First-principles data

Crystal & Symmetry & Case & Theory & Remark & Result \\
\hline
MoHfSi & Pnma & +6.75% shear deformation between [010] and [001] & WC & - & average DOS within approximately ±0.4 eV of the Fermi level 0.432 states/eV per atom \\
AuCdSb & P4/nmm & - & LDA & - & average DOS within approximately ±0.4 eV of the Fermi level 0.328 states/eV per atom \\
NbSiO$_{4}$ & I4$_{1}$md & - & AM05 & doubtful: a missing or small moment may come from starting with too little spin, or none & average DOS within approximately ±0.4 eV of the Fermi level 0.390 states/eV per atom \\
ordered HfSe$_{1.25}$Te$_{0.75}$ & Cm & ordered, space group Cm, 54% unlike pairs & PBE+D3(BJ) & - & average DOS within approximately ±0.4 eV of the Fermi level 0.190 states/eV per atom; E − E(Cm order, 33% unlike pairs) 1.104 meV atom⁻¹ \\
VLiO$_{2}$ & I4$_{1}$/amd & uniaxial strain ε = -1.2% along [110] & PBE & - & average DOS within approximately ±0.4 eV of the Fermi level 0.499 states/eV per atom; largest atomic spin magnetic moment 1.519 Bohr magnetons; ΔE vs. the undeformed cell 0.816 meV atom⁻¹; stress along the uniaxial loading direction (positive for tension) -2.381 GPa \\
Sn3PbGe4Si4 & Cm & - & PBEsol & - & average DOS within approximately ±0.4 eV of the Fermi level 0.068 states/eV per atom \\
Ru$_{3}$TaTi$_{2}$ & Cmmm & +1.5% shear deformation between [001] and [100] & optB88-vdW & doubtful & average DOS within approximately ±0.4 eV of the Fermi level 0.598 states/eV per atom \\
Hf6AlSiC4 & P-6m2 & on the lattice of Ti6AlSiC4 & revPBE & - & average DOS within approximately ±0.4 eV of the Fermi level 0.256 states/eV per atom \\
ordered Nb$_{0.5}$Ta$_{0.5}$N & P$\bar{6}$m2 & ordered, space group P$\bar{6}$m2, 62% unlike pairs & r2SCAN & - & average DOS within approximately ±0.4 eV of the Fermi level 0.079 states/eV per atom; E − E(P$\bar{6}$m2 order, 25% unlike pairs) 0.705 meV atom⁻¹ \\
Zr$_{5}$HfN$_{6}$ & C2/m & +1.5% strain along [001], no Poisson relaxation & PBE & - & average DOS within approximately ±0.4 eV of the Fermi level 0.328 states/eV per atom; ΔE vs. the undeformed cell 3.536 meV atom⁻¹; stress along the uniaxial loading direction (positive for tension) 6.676 GPa \\
Ta$_{2}$La$_{2}$O$_{9}$ & C2/m & - & LDA & doubtful & average DOS within approximately ±0.4 eV of the Fermi level 0.119 states/eV per atom \\
TiTa5Al2C4 & P3m1 & - & LDA & - & average DOS within approximately ±0.4 eV of the Fermi level 0.279 states/eV per atom \\